First-principles data

When ordered Cd₀.₂₅Zn₀.₇₅Te₀.₅S₀.₅ (Amm2) is calculated with PBEsol+D3(BJ) (remark: doubtful: it includes the strain energy of another functional's geometry), the mixing energy relative to CdZn₃S₄ and CdZn₃Te₄ in the Amm2 structure is 52.17 meV atom⁻¹.